Task: estimate the r2SCAN result for the (100) surface of CoAl2O4 (Fd-3m).
Answer: specific surface energy 1.73 J m-2

Q: What does derived from AFQMC on cohesion (with the RPA's size correction) give for monoclinic Rb₂TeS₄ (#12)?
A: The cohesive energy gain due to electron correlation is 1.64 eV per atom.